Computed values

According to transition-state theory on HSE06-D3(BJ)//r2SCAN+rVV10, tricarbonyl(trimethylenemethane)ruthenium adsorbed on a full inhibitor layer of butyltrihydroxysilane (bound by Si(nBu)(OH)3 → SiC4H11O3* + H*; 2.8 per nm²) on methylated amorphous SiO₂ as a model for SiOCH, with 2.8 Si–CH₃ nm⁻² and 1.4 OH nm⁻² (in-plane cell area 1.45 nm²) (remark: not checked against measurements; one patch of a glass that a learned potential made; the slab may have a lower form; with estimated vibrations) has a Arrhenius activation energy of molecular desorption (250 °C) of 0.47 eV, a log10 of the rate constant of molecular desorption in s⁻¹ (150 °C) of 11.9 and a log10 of the rate constant of molecular desorption in s⁻¹ (250 °C) of 13.0.